{"compound": "Ni₂MnTe₃", "space_group": "P2₁/m", "method": "r2SCAN", "shear modulus [GPa]": 12, "Young's modulus [GPa]": 30}
{"compound": "Ta2Ge", "space_group": "Pnma", "method": "r2SCAN", "shear modulus [GPa]": 108, "Young's modulus [GPa]": 278}